Simulation summary

r²SCAN gives ScHfAg (Pnma) a volume per atom of 21 A^3/atom.
MACE-MPA-0 (machine-learned potential) predicts that trigonal HfTiNbN3 (P3m1) has a volume per atom of 11 A^3/atom.
PET-MAD-S 1.6 (machine-learned potential) predicts that monoclinic Mg3Zn4Cd2Se9 (Cm) has a volume per atom of 25 A^3/atom.
r²SCAN gives monoclinic CsVAs2S7 (C2) a volume per atom of 28 A^3/atom.
HSE predicts that cubic Sc6Al2N (Fm-3m) has a volume per atom of 19 A^3/atom.
PET-MAD-S 1.6 (machine-learned potential) gives Ca2NbN3 (C2/c) a volume per atom of 15 A^3/atom.
PET-OMAD-S (machine-learned potential) predicts that orthorhombic SrZrSe3 (Pnma) has a volume per atom of 25 A^3/atom.
EAM (force field) gives orthorhombic FeCoPt (Cmcm) a volume per atom of 12 A^3/atom.